hydroxylated monoclinic ZrO₂(001) slab carrying 7.5 bridging OH groups per square nanometer, band of the bend of OH bonded to two Zr (mixed with the rock of CH3 bonded to Si; the lower in wavenumber of 2 such; 3 modes per cell) at the reacting site after the step O-H* + SiMe3(NMe2) → O-SiMe3* + HNMe2, A_cell = 1.1 nm² by r2SCAN+rVV10 (remark: such values missed their lab check in r2SCAN+rVV10; the product may have lower forms; less sure, as it couples to atoms that were held) -> min. harmonic freq. in the band 614 cm-1, ν̃_harm of the band's highest-wavenumber component 676 cm-1, ν̃_harm (E ⊥ surface) 642 cm-1, harmonic IR band position for light polarized parallel to the surface 634 cm-1
product complex of the gas-phase ligand exchange ScCp3 + AlCl3 → ScCp2Cl + AlCpCl2, 2S+1 = 1 by ωB97X-D3(BJ) -> r(Al–C) for the bond made in the reaction 2.24 Å, aluminum-carbon bond order from Mayer analysis for the bond that the reaction forms 2.20
amorphous SiO2 with 4.1 OH per nm², band of the rock of CH3 bonded to Si (mixed with the antisymmetric Si-C stretch of CH3 bonded to Si; the lower in wavenumber of 2 such; one mode per cell) at the reacting site after the step O-H* + SiMe3(OEt) → O-SiMe2(OEt)* + CH4, 1.5 nm² cell by rev-vdW-DF2 (remark: not checked against measurements; one small patch, and a learned potential made the glass; the product may have lower forms) -> infrared intensity per cell for polarization perpendicular to the surface 13 km/mol
clean GaAs(001) with α-type c(4×4) reconstruction, reaction AsH2C(CH3)3(g) → AsHC(CH3)3* + H* (dissociative adsorption; AsHC(CH3)3 goes to the Ga atom and H to the As atom) at the two atoms of one dimer (bare Ga and bare As), site: central dimer of a block, cell area: 1.28 nm² by transition-state theory on r2SCAN+rVV10 (remark: this method missed its lab check on barriers) -> log10 of the rate coefficient in s⁻¹ for crossing the barrier out of the adsorbed state at 400 °C 3.9, log10 of the rate coefficient in s⁻¹ for crossing the barrier out of the adsorbed state at 550 °C 5.6, log10 of the rate coefficient in s⁻¹ for crossing the barrier out of the adsorbed state at 700 °C 6.7
alpha-aluminium oxide (space group R-3c, rhombohedral), (V_O + La_Al) complex, charge +1, spin 1/2, about C1 symmetry, nucleus: O with 4 Al at 1.87 to 1.98 Å, 3.3 Å from the atom with the most spin by HSE06 -> isotropic part of the ¹⁷O hyperfine tensor -39.1 MHz, anisotropic part b of the ¹⁷O hyperfine interaction (A∥ = a_iso + 2b) -6.33 MHz, CQ(¹⁷O) 2.13 MHz, η_EFG 0.54, net spin within the atom's Voronoi cell 0.057 electrons, net s-electron spin within the atom's projector augmented-wave sphere 0.004 electrons
WSe₂ (tungsten diselenide), W PKA, 2H phase, Se coordination 6, 150 atoms, 0 K, r2SCAN+rVV10 a and c, recoil ~3° from the direction opposite one bond, 42° from the nearest bond, polar angle 47° from c, impact parameter 1.4 Å relative to the Se atom 3.9 Å ahead by r2SCAN molecular dynamics -> peak kinetic energy of any non-PKA atom (6.91 eV recoil) 1.2 eV, peak kinetic energy of any non-PKA atom (11.9 eV recoil) 3.8 eV, peak kinetic energy of any non-PKA atom (14.3 eV recoil) 4.5 eV, peak kinetic energy of any non-PKA atom (17.2 eV recoil) 4.6 eV, peak kinetic energy of any non-PKA atom (20.6 eV recoil) 3.9 eV, peak kinetic energy of any non-PKA atom (22.6 eV recoil) 4.2 eV
wurtzite AlN (space group P63mc), Hf on Al's site next to a vacancy of N, in its lowest form at each charge by DD-r2SCAN (remark: not checked against measurements) -> min eig(Pij), elastic dipole tensor, q = -1, EF − E_VBM = 0 (positive for expansion) 2.4 eV, middle eigenvalue of the elastic dipole tensor, charge state -1, EF at the valence band maximum (positive for lattice expansion) 11.9 eV, largest principal value of the elastic dipole tensor in charge state -1 with the Fermi level at the VBM (positive for lattice expansion) 16.4 eV
GeSe₂ (amorphous), reaction Ge-Se + H2O → Ge-OH + H-Se of one molecule with one Ge-Se bond, single 2.41 Å bond picked for low TS energy, attacked Ge 4-fold coordinated by Se, leaving Se 2-fold coordinated by Ge, bond angle at that Se 108° by transition-state theory on r2SCAN+rVV10 (remark: not checked against measurements; a learned potential made the glass; may be several orders of magnitude too high; the highest of 2 saddles; no tunnelling or back reaction) -> log10(k/s⁻¹) at 25 °C, with the molecule already next to the bond 0.3, decadic logarithm of the rate in s⁻¹, normalised per bond, with the dissolved molecules in equilibrium with 1 bar of gas at 25 °C 0.0
Ge(100)-(2×1), with one SH and one H on each dimer, and every SH on the same side of the row, band of the bend of GeH bonded to three Ge (8 modes per cell) at the reacting site after the step S-H* + HfCl4 → S-HfCl3* + HCl, 1.3 nm² cell by PBEsol (remark: not checked against measurements; the product may have lower forms; rough, from few k-points) -> IR band intensity per simulation cell (sum over both field directions parallel to the surface) 4200 km/mol
B–N bond rupture of B(NH₂)(OH)–NHB(NH₂)₂, a boron nitride cluster model, by water-solvated H₃PO₄, 3 additional explicit H₂O, etchant at 1 mol L⁻¹, associative reaction path by LC-ωPBE-D3(BJ)/SMD//B3LYP-D4 (remark: this method missed its lab check; the change with temperature is unreliable; probably overstates the barrier, as another protonated group would leave first) -> base-10 logarithm of the per-bond Eyring rate in s⁻¹ at 80 °C and an etchant concentration of 1 mol L⁻¹ 4.8, base-10 logarithm of the per-bond Eyring rate in s⁻¹ at 160 °C and an etchant concentration of 1 mol L⁻¹ 6.3
Hf₀.₅Zr₀.₅O₂ (polar orthorhombic, No. 29) doped with Sc on 6.25% of cation sites and H on 3.12% of anion sites, zero external stress, one special quasi-random Hf₁₅Zr₁₅Sc₂O₆₂H₂ cell, domain-wall-free switching with interchange of the spacer and polar layers by r2SCAN (remark: the same calculation in r2SCAN+rVV10 missed its lab check; another path to the same state is lower; real films switch at far lower fields) -> intrinsic Ec from the steepest slope of the path (forward) 15.7 MV/cm, homogeneous-switching coercive field from the path's steepest slope, backward 12.4 MV/cm
amorphous In-Ga-Zn-O (In:Ga:Zn = 2:1:1), Ga atom (with a share of the trapped electrons; neighbours O at 1.84, 1.87 and 1.90 Å; nearest metal In at 2.65 Å; 1.56 Å from the defect) at an O vacancy with one H 2.6 Å away (charge -1; as H on metal; the missing O was bonded to 1 In, 1 Ga and 2 Zn; the metals nearest to the vacant site are Ga at 1.6 Å, In at 1.7 Å, Zn at 2.2 Å, Zn at 2.3 Å and Zn at 3.6 Å) by r2SCAN (remark: such values missed their lab check; a learned potential made the glass; metals trap two of the electrons, and in HSE06 such forms are almost never as stable as charge +1) -> C_Q(⁷¹Ga) 15.2 MHz, quadrupolar asymmetry 0.72
bare Mo(110), gain peak (mostly the umbrella of CH3 bonded to Si) in the infrared difference spectrum (after less before, reacting groups only, field normal to the surface, 20 cm-1 line width) of the step SiMe3(NMe2) → SiMe3* + NMe2*, 1.1 nm² cell by r2SCAN+rVV10 (remark: not checked against measurements; the product may have lower forms) -> increase in infrared intensity per cell (equivalent single line of the same height) 1.4 km/mol
CH3CH2CH adsorbed on Al/Cu-terminated θ-CuAl2(101) by rev-vdW-DF2 -> shortest interfacial C–Al bond, adsorbate C to surface Al 2.04 Å, shortest interfacial C–Cu bond, adsorbate C to surface Cu 2.08 Å, maximum C-H bond length within the adsorbate 1.12 Å, d(C–C) in the adsorbate 1.53 Å
aqueous-phase scission of the hafnium–oxygen bond in Hf(OH)₃-OHf(OH)₃ (a molecular model for HfO₂) by H₃PO₄, 3 additional explicit waters, etchant concentration 1 mol/L, via initial coordination of the entering group to the metal by ωB97M-V/SMD//B3LYP-D4 (remark: this method missed its lab check; includes the metal's uptake of water; the metal may hold too few waters; forms with a further bridge, which can be much lower, were left out) -> reactant-complex free energy at 25 °C, referenced to the free reactants -109.7 kJ/mol, relative Gibbs energy of TS1 (Hf-O formation, 25 °C, separated reactants taken as zero) -94.5 kJ/mol, relative Gibbs energy ΔG of the intermediate (bond uncleaved, incoming non-water group bound to the metal, 25 °C, separated reactants as zero) -153.8 kJ/mol, ΔG_TS2 relative to the free reactants (Hf-O breaking, T = 25 °C) -109.6 kJ/mol, Gibbs energy ΔG of the post-reactive complex relative to the reactants at infinite separation (25 °C) -111.9 kJ/mol
BSG oxide with a 4:15 B-to-Si atomic ratio (simulation cell Si₃₀B₈O₇₂), one HF molecule, at the minimum-energy site of one simulation cell, centre 2.53 Å from the closest atom of the guest-free glass, closest contact H···O = 1.62 Å by rev-vdW-DF2 on r2SCAN+rVV10 geometries (remark: not checked against measurements; the glass is a bond-switching model) -> solution energy (relative to the free gas, negative if bound) -0.51 eV